First-principles data

Within HSE06 hybrid DFT, Os substituting for Hf in monoclinic HfO2 (space group P21/c, #14) (q = -1, S = 1/2, approximately C1 symmetry) is found to have a sum of Hf atomic spin populations of 0.01 electrons, a sum of O atomic spin populations of 0.17 electrons and a sum of Os atomic spin populations of 0.82 electrons.